DFT results

Task: estimate the PBEsol result for Ga3Al2N2Sb2P in Cm.
Answer: V/N 18.4 Å³ per atom

Task: estimate the MACE-MPA-0 (machine-learned potential) result for PdNi5Se8 in F-43m.
Answer: V/N 18.6 Å³ per atom

Q: What does SevenNet-l3i5 (machine-learned potential) give for CsVCl6 in F-43m?
A: The V/N is 35.9 Å³ per atom.

Task: estimate the PET-OMAD-S (machine-learned potential) result for Ta3Mo5 in I4mm.
Answer: V/N 16.1 Å³ per atom

Task: estimate the SevenNet-l3i5 (machine-learned potential) result for Zr5TiGa2C2 in Amm2.
Answer: V/N 17.5 Å³ per atom

Q: What does rVV10 give for In2Ga2Se3Te in Pm?
A: The V/N is 29.6 Å³ per atom.

Task: estimate the PBEsol result for In4Sn in P4/nbm.
Answer: V/N 27.2 Å³ per atom

Task: estimate the optB88-vdW result for YCuSnS3 in Ama2.
Answer: V/N 21.7 Å³ per atom

Q: What does PET-OMat-S (machine-learned potential) give for Hf2Bi in I4/mmm?
A: The V/N is 24.0 Å³ per atom.

Q: What does r2SCAN give for KNaPtAs2 in Cmcm?
A: The V/N is 24.6 Å³ per atom.

Q: What does r2SCAN give for ZrNiCuSi2 in I-4m2?
A: The V/N is 13.9 Å³ per atom.

Q: What does PBEsol give for Mg5Pt3 in I4/mcm?
A: The V/N is 17.3 Å³ per atom.

Task: estimate the LDA result for Li3Ge in Immm.
Answer: V/N 14.1 Å³ per atom

Task: estimate the PBEsol result for CaAu5Al in I-4m2.
Answer: V/N 18.5 Å³ per atom

Q: What does r2SCAN give for BaLaNO in Pca21?
A: The V/N is 23.4 Å³ per atom.

Q: What does r2SCAN give for Ag5AuIn4Sb4 in P-1 (remark: doubtful: the cells may differ in a second way, such as a distortion that only some of them made, so their differences needn't come from the stated change)?
A: The V/N is 24.2 Å³ per atom.